DFT results

Calculations on GaAl2As3 (Imm2, orthorhombic) (under an applied pressure of 2 GPa) with PBEsol yield a min. optical phonon freq. at Γ (imag. as negative) of 77.66 cm⁻¹, an average κ_L at 300 K of 41.09 W m⁻¹ K⁻¹ and a mean κ_lat of the monoisotopic crystal at T = 300 K of 41.48 W m⁻¹ K⁻¹.
With PBEsol, we obtain for BaPt5 (P6/mmm, hexagonal) a cell volume per atom of 18.9 Å3/atom.
With HSEsol, we obtain for Hf2TaC2 (R-3m, rhombohedral) (at the lattice parameters of Hf2ZrC2) a DOS near E_F (about ±0.2 eV) of 0.553 states/eV per atom.
With PET-OMat-S+D3(BJ) (machine-learned potential), we obtain for Hf3N4 (Fd-3m) an average κ_L at 300 K of 12.59 W m⁻¹ K⁻¹ and a mean κ_lat of the monoisotopic crystal at T = 300 K of 12.65 W m⁻¹ K⁻¹.
With r2SCAN, we obtain for Y2In3Ga3Sb8 (P3m1) a formation energy from the elements of -0.33 eV/atom.
Calculations on K2GeCl6 (I4/m, tetragonal) (strained +4.5% in shear between [100] and [001]) with GW (G0W0@PBEsol) yield a theoretical VBM–CBM gap of 4.61 eV.
Calculations on Lu3As2S (P-3m1) (on the lattice of Sc3As2S) with mBEEF yield a DOS near E_F (about ±0.2 eV) of 0.213 states/eV per atom.
Calculations on YScAu2Ge2 (P3m1, trigonal) with HSE06 yield a theoretical VBM–CBM gap of 0.00 eV.
With PET-OMat-S (machine-learned potential), we obtain for CdGeN2 (I-4m2, tetragonal) a formation energy from the elements of 0.74 eV/atom.
With r2SCAN+D4, we obtain for Zn3Al (C2/m, monoclinic) (biaxially strained by -1% in the (010) plane) (remark: doubtful: the k-mesh, or the interpolation on it, may be too coarse) a cell volume per atom of 14.6 Å3/atom.
With MACE-MPA-0 (machine-learned potential), we obtain for ScIr2Al3 (P6/mmm, hexagonal) a polycrystalline shear modulus in the Voigt-Reuss-Hill approximation of 67.50 GPa, a modulus of elasticity (Hill average) of 174.5 GPa, a c11 of 194.9 GPa, a c12 of 101.8 GPa, a c13 of 89.65 GPa and a c33 of 336.1 GPa.
Calculations on LaAgO3 (Ama2, orthorhombic) with r2SCAN yield a density of 6.521 g/cc, an avg. NN distance r_NN of 2.078 Å, a length of lattice vector a of 5.700 Å, a lattice parameter b of 13.13 Å, a cell parameter along the c axis of 4.011 Å and an average distance from Ag to its 4 nearest neighbors of 1.994 Å.